Calculated properties

r²SCAN+rVV10 run on GeO [Pca2_1], calculated at 300 K finished: lattice thermal conductivity = 12 W/(m K), isotopically pure κph = 13 W/(m K), lattice thermal conductivity at a crystallite size of 100 nm = 6.7 W/(m K), phonon thermal diffusivity = 5.8 mm²/s, ρc_v = 2.15 MJ/(m³ K), mode-heat-capacity-weighted average anharmonic linewidth as a percentage of frequency = 1.5
r²SCAN+rVV10 run on BiSe2 [C2/m], calculated at 300 K finished: lattice thermal conductivity = 1.5 W/(m K), isotopically pure κph = 1.6 W/(m K), lattice thermal conductivity at a crystallite size of 100 nm = 1.1 W/(m K), phonon thermal diffusivity = 1.1 mm²/s, ρc_v = 1.44 MJ/(m³ K), mode-heat-capacity-weighted average anharmonic linewidth as a percentage of frequency = 3.4
r²SCAN+rVV10 run on Ca2In2S5 [P-3m1], calculated at 600 K finished: phonon thermal conductivity along the a axis = 4.7 W/(m K), κph ∥ b = 4.7 W/(m K), κL,c = 0.99 W/(m K)
r2SCAN run on Cu2In2SiS6 [Cc], at 300 K finished: lattice thermal conductivity = 1.2 W/(m K), isotopically pure κph = 1.2 W/(m K), lattice thermal conductivity at a crystallite size of 100 nm = 0.78 W/(m K), phonon thermal diffusivity = 0.65 mm²/s, ρc_v = 1.78 MJ/(m³ K), mode-heat-capacity-weighted average anharmonic linewidth as a percentage of frequency = 7.1